Computed values

## HfO2 on gallium-terminated (001) GaAs, O atom (bonded to 3 Hf at 2.04 to 2.14 Å; 6.1 Å into the amorphous HfO2 from the interface) in a stack
PBEsol ΔSCF on HSE06 geometries results
remark: atoms' shifts narrowly missed their lab check; one small model of the interface
core-level shift (CLS) of O 1s from its mean binding energy at interior sites of the amorphous HfO2: 0.28 eV
O 1s binding-energy shift in the initial-state approximation, referenced to the mean line inside the amorphous HfO2 layer: 0.27 eV
final-state (relaxation) component of the O 1s chemical shift referenced to the mean peak position inside the amorphous HfO2: 0.01 eV

## gas-phase reaction GaCl2(NEt2) → GaCl2 + NEt2
a collision-limit estimate on r2SCAN-D4//PBE0-D3(BJ) results
remark: not checked against measurements
common logarithm of an upper bound on the high-pressure-limit rate constant in s⁻¹ at 200 °C: -11.0
common logarithm of an upper bound on the high-pressure-limit rate constant in s⁻¹ at 300 °C: -5.7
common logarithm of an upper bound on the high-pressure-limit rate constant in s⁻¹ at 400 °C: -1.9

## gaseous Si(OH)4, name: tetrahydroxysilane
ωB97X-D3(BJ) results
stockholder (Hirshfeld) charge on Si: 0.56 e
charge on each hydroxyl ligand (Hirshfeld): -0.14 e

## gas-phase reaction CH3NCO → CH3 + NCO
PBE0-D3(BJ) results
remark: not checked against measurements
ΔH_298K of reaction: 381.4 kJ mol⁻¹
molar reaction entropy at 298 K, 1 bar: 141 J/(mol K)